First-principles data

clean ruthenium (0001) surface, HfI4 adsorbed on a full inhibitor layer of aniline (bound by aniline → C6H6N* + ½ H2; 1.9 per nm²), less one molecule per cell,, A = 1.57 nm² per cell by r2SCAN+rVV10 → d(Hf_ads–Ru_surf), shortest 2.48 Å, height of the precursor Hf atom above the topmost heavy atom of the undisturbed layer -0.1 Å, adsorbate net charge from Bader analysis -0.04 e